Simulation summary

Calculations on cubic TiF<sub>3</sub> with SCAN yield a calculated band gap E<sub>g</sub> of 0.00 eV.